## ScAgTe2O8 (Cmmm, #65)
hybrid DFT (HSE06) results
remark: doubtful: it includes the strain energy of another functional's geometry
heat of formation: -1.35 eV per atom

## Sr2IrIn2 (C2/m, #12)
DFT (PBEsol) results
heat of formation: -0.37 eV per atom

## U2O2Cl5 (Cmmm, #65)
DFT (PBEsol) results
heat of formation: -2.20 eV per atom
measured: U2O2Cl5 (phase not stated): formation enthalpy -2.5305 eV/atom (single crystal, 298 K)

## Rh3Cu7 (C2/m, #12)
DFT (r2SCAN) results
heat of formation: 0.05 eV per atom

## orthorhombic Sb2S3
TPSS results
remark: doubtful: it includes the strain energy of another functional's geometry
heat of formation: -0.28 eV per atom
measured: formation enthalpy -34.656 kcal/mol (antimonite, 298 K)

## Mn3Fe2Co2 (R-3m, #166)
MACE-MPA-0 (machine-learned potential) results
heat of formation: 0.07 eV per atom

## Sr2Sc4SO7 (C2/m)
DFT (PBEsol) results
heat of formation: -3.22 eV per atom

## CsHgFCl2 (P21/m, #11)
SevenNet-l3i5 (machine-learned potential) results
heat of formation: -1.50 eV per atom